compound & case & theory & remark & result \\
\hline
the gas-phase dissociative ionization e⁻ + TeMe(OtBu) → Te(OtBu)⁺ + CH3 + 2 e⁻ & - & PBE0-D3(BJ)//ωB97X-D3(BJ) & not checked against measurements & thermochemical threshold energy at 0 K 10.09 eV \\
amorphous 2:1:2 indium-gallium-zinc oxide & Zn atom (with a share of the trapped electrons; neighbours O at 2.10, 2.13, 2.15 and 2.27 Å; nearest metal Ga at 2.61 Å; 1.92 Å from the defect) at an O vacancy (charge 0; the missing O was bonded to 2 Ga and 1 Zn; nearest metals Ga at 1.3 Å, Zn at 1.9 Å, Ga at 2.7 Å, Zn at 2.8 Å and In at 3.4 Å) & HSE06 ΔSCF on r2SCAN geometries & not checked against measurements; a learned potential made the glass; includes a lasting rearrangement of the glass & core-level Zn 2p binding-energy shift (relative to its element's mean in the defect-free film) -0.19 eV \\
adsorbate-free Ir(111) surface & ordered monolayer of the thiol C6H5F9S (R-SH → RS* + ½ H2, R = 1H,1H,2H,2H-perfluorohexyl), 1-molecule cell, 2.24 molecules/nm² & rev-vdW-DF2 & this kind of calculation missed its lab check; such changes were mostly too negative & change in work function on coating -0.49 eV \\
a layer of atomic O on the ferromagnetic Ni(111) surface & 4.2 O atoms/nm² & RPBE on rescaled rev-vdW-DF2 geometries & the same calculation in rev-vdW-DF2 missed its lab check on pure metals & mean adsorption energy per O atom (O taken from gaseous H2O minus H2, negative if exothermic) 0.34 eV \\